HSE06 ΔSCF on r²SCAN geometries run on monoclinic ZrO2, F–H defect pair (F_i–H_i), charge 0, atom: Zr with 7 O at 2.06 to 2.37 Å and 1 F at 2.35 Å, 2.4 Å from the defect (remark: such values missed their lab check, which had only other elements) finished: binding-energy shift of the Zr 3d photoemission peak from its position in the defect-free material = 0.32 eV
PBEsol ΔSCF on HSE06 geometries run on bilayer of a-ZrO2 on top of a-Al2O3, Zr atom (bonded to 7 O at 2.08 to 2.40 Å; 6.0 Å into the amorphous ZrO2 from the interface) in a stack (remark: atoms' shifts narrowly missed their lab check; one small model of the interface) finished: Zr 3d core-level shift with respect to the mean binding energy in the a-ZrO2 interior = -0.05 eV, initial-state (IS) term of the Zr 3d core-level shift (CLS) with the mean line inside the amorphous ZrO2 taken as zero = -0.03 eV, screening contribution to the Zr 3d binding energy shift relative to the average in the amorphous ZrO2 interior = -0.02 eV
r²SCAN ΔSCF on HSE06 geometries run on orthorhombic-phase (100) Hf0.5Zr0.5O2 on top of a-SiO2, Zr atom (bonded to 6 O at 1.97 to 2.25 Å; 2.4 Å from the defect's centre; 1.1 Å into the orthorhombic Hf0.5Zr0.5O2 from the interface) at an O vacancy (charge +2; 0.3 Å into the orthorhombic Hf0.5Zr0.5O2 from the interface) in a stack (remark: atoms' shifts narrowly missed their lab check; one small model of the interface; the alloy is an ordered stand-in; includes a wider rearrangement of the stack; atoms move off their sites; the defect has rebonded away from its first site) finished: Zr 3d core-level shift relative to the same atom in the defect-free structure = 0.32 eV
r²SCAN ΔSCF run on ordered Hf0.5Zr0.5O2 [Pc], native O interstitial (O_i), polar orthorhombic phase, Hf and Zr in alternate (001) planes, charge 0, on the O site with 2 Zr at 2.04 to 2.16 Å and 1 Hf at 2.13 Å, atom: Zr with 8 O at 2.08 to 2.36 Å, 2.2 Å from the defect (remark: such values missed their lab check, which had only other elements) finished: binding-energy shift of the Zr 3d photoemission peak from its position in the defect-free material = -0.04 eV, initial-state Zr 3d binding-energy shift with respect to the pristine crystal = -0.03 eV, core-hole screening component of the zirconium 3d XPS chemical shift vs. the defect-free crystal = -0.01 eV
HSE06 ΔSCF on r²SCAN geometries run on alpha-quartz SiO2, B–Zr defect pair (BSi–ZrSi), charge -1, atom: Zr with 4 O at 1.89 to 1.97 Å, part of the defect (remark: such values missed their lab check, which had only other elements) finished: Zr 3d XPS chemical shift vs. Zr on the Si site (q = 0) = -1.20 eV
LAK ΔSCF on r²SCAN geometries run on monoclinic ZrO2(010) sandwiched between TiN(001) electrodes with an excess of 5.5 O atoms/nm², Zr atom (bonded to 7 O at 2.09 to 2.39 Å; 2.3 Å from the defect's centre; 3.1 Å into the monoclinic ZrO2(010) from the electrode's outer plane) at an O vacancy (2.0 Å into the monoclinic ZrO2(010) from the electrode's outer plane) in a stack (remark: atoms' shifts narrowly missed their lab check; one small model of the interface; includes a wider rearrangement of the stack; atoms move off their sites; the defect has rebonded away from its first site; without the defect, a final state screened by an electron from the metal, up to 1 eV under the poorly screened one; a final state screened by an electron from the metal, up to 1 eV under the poorly screened one) finished: Zr 3d core-level shift relative to the same atom in the defect-free structure = 0.15 eV
PBEsol ΔSCF on r²SCAN geometries run on amorphous ZrO2 between Pt(111) electrodes, Zr atom (bonded to 6 O at 2.04 to 2.45 Å and 1 Pt at 2.81 Å; 2.8 Å into the amorphous ZrO2 from the electrode's outer plane) in a stack (remark: atoms' shifts narrowly missed their lab check; one small model of the interface; the shift's zero is unsure by a few tenths of an eV) finished: Zr 3d core-level shift with respect to the mean binding energy in a-ZrO2 3–5.5 Å from the metal = 0.02 eV, initial-state shift of the zirconium 3d binding energy from its average in the amorphous ZrO2 at distances of 3 to 5.5 Å from the metal = 0.52 eV, total minus initial-state Zr 3d core-level shift (both relative to the mean line in amorphous ZrO2 at 3 to 5.5 Å from the metal) = -0.50 eV
r²SCAN ΔSCF run on bixbyite In2O3, Zr–O defect pair (Zr_In–O_i), charge +1, on the In site with 6 O at 2.13 to 2.23 Å, atom: Zr with 7 O at 2.09 to 2.21 Å, part of the defect (remark: such values missed their lab check, which had only other elements) finished: Zr 3d XPS chemical shift vs. Zr on the In site (q = +1) = -0.14 eV, initial-state Zr 3d binding-energy shift with respect to the Zr_In defect with charge +1 = -0.15 eV, final-state relaxation contribution to the Zr 3d BE shift (reference: Zr on the In sublattice at charge +1) = 0.01 eV
HSE06 ΔSCF on r²SCAN geometries run on zircon (ZrSiO4), interstitial H atom (H_i), charge +1, atom: Zr with 8 O at 2.09 to 2.49 Å, 2.9 Å from the defect (remark: such values missed their lab check, which had only other elements) finished: binding-energy shift of the Zr 3d photoemission peak from its position in the defect-free material = 0.48 eV
r²SCAN ΔSCF run on W(001)/orthorhombic Hf0.5Zr0.5O2/W(001) stack with 6.0 extra O atoms per nm², Zr atom (bonded to 7 O at 2.08 to 2.60 Å; 3.4 Å from the defect's centre; 2.9 Å into the orthorhombic Hf0.5Zr0.5O2 from the electrode's outer plane that the polarization points towards) at H on O's site (1.1 Å outside the electrode's outer plane that the polarization points towards) in a stack (remark: atoms' shifts narrowly missed their lab check; one small model of the interface; the stack has a lower, rebuilt form; includes a wider rearrangement of the stack; without the defect, a final state screened by an electron from the metal, up to 1 eV under the poorly screened one; a final state screened by an electron from the metal, up to 1 eV under the poorly screened one) finished: Zr 3d core-level shift relative to the same atom in the defect-free structure = 0.18 eV
HSE06 ΔSCF on r²SCAN geometries run on monoclinic HfO2, Zr–O defect pair (Zr_Hf–O_i), charge 0, on the O site with 3 Hf at 2.04 to 2.14 Å, atom: Zr with 8 O at 2.08 to 2.31 Å, part of the defect (remark: such values missed their lab check, which had only other elements) finished: Zr 3d XPS chemical shift vs. Zr on the Hf site (q = 0) = 0.25 eV
HSE06 ΔSCF run on Hf0.5Zr0.5O2 on SiO2/Si(001), Zr atom (bonded to 6 O at 1.97 to 2.21 Å; 4.9 Å into the amorphous Hf0.5Zr0.5O2 from the SiO2/Hf0.5Zr0.5O2 interface nearest the channel's upper face) in a stack (remark: atoms' shifts narrowly missed their lab check; one small model of the interface; a final state kept from drawing electrons into an empty level) finished: Zr 3d core-level shift with respect to the mean binding energy in the a-Hf0.5Zr0.5O2 interior = -0.04 eV